First-principles data

ordered Y3CSe0.5S1.5 (C2/m) | r2SCAN meta-GGA | plasma frequency 3.37 eV | rms Fermi velocity 5.74 ×10⁵ m/s | resistivity times mean free path 25.9 ×10⁻¹⁶ Ω m² | lowest plasma frequency 2.89 eV | highest plasma frequency 3.74 eV | resistivity times mean free path along best axis 21.1 ×10⁻¹⁶ Ω m²
Cu4Pd5Pt (P4/mmm) | r2SCAN meta-GGA | plasma frequency 5.53 eV | rms Fermi velocity 4.43 ×10⁵ m/s | resistivity times mean free path 8.79 ×10⁻¹⁶ Ω m² | lowest plasma frequency 4.44 eV | highest plasma frequency 6.00 eV | resistivity times mean free path along best axis 7.23 ×10⁻¹⁶ Ω m²
BiPd2Sb (Pbcm) | r2SCAN meta-GGA | plasma frequency 5.50 eV | rms Fermi velocity 7.53 ×10⁵ m/s | resistivity times mean free path 12.9 ×10⁻¹⁶ Ω m² | lowest plasma frequency 5.34 eV | highest plasma frequency 5.66 eV | resistivity times mean free path along best axis 12.4 ×10⁻¹⁶ Ω m²
Ni8Si2Zn (Immm) | r2SCAN meta-GGA | plasma frequency 3.53 eV | rms Fermi velocity 3.19 ×10⁵ m/s | resistivity times mean free path 14.2 ×10⁻¹⁶ Ω m² | lowest plasma frequency 3.06 eV | highest plasma frequency 3.90 eV | resistivity times mean free path along best axis 10.9 ×10⁻¹⁶ Ω m²